Computed values

With PBEsol, we obtain for Fe2NiRu (P4/mmm) (under uniaxial strain of +2% in the [001] direction) a density of states within about 0.2 eV of the Fermi level of 1.388 states/eV per atom, a mean Fermi velocity of 2.100 10⁵ m/s, a spin polarisation near the Fermi level of -18.06 %, a largest spin moment on one atom of 2.301 μB, an energy relative to the unstrained cell of 3.138 meV/atom and a uniaxial stress, positive in tension of 3.314 GPa.